Calculated properties

According to r²SCAN+rVV10, RuO4 adsorbed on Si(100)-(2×1), with one H on each dimer atom (1.18 nm² cell) (remark: not checked against measurements; a lower, reacted state exists; an electron probably moves on adsorption) has an adsorption energy of the intact molecule, negative when bound of -0.35 eV.
At the LAK on r²SCAN geometries level, a Zn atom (neighbours O at 1.95, 1.96 and 2.00 Å; H at 1.63 Å; nearest metal Ga at 2.95 Å; 1.63 Å from the defect) at an O vacancy holding two H (charge 0; as two H on metals; the missing O was bonded to 2 Ga and 1 Zn; nearest metals Ga at 1.9 Å, Zn at 2.1 Å, Ga at 2.5 Å, Ga at 3.1 Å and Zn at 3.4 Å) in amorphous InGaZnO4 (remark: such values missed their lab check; a learned potential made the glass) shows a ⁶⁷Zn quadrupolar coupling constant C_Q of -13.9 MHz and an electric field gradient asymmetry parameter of 0.61.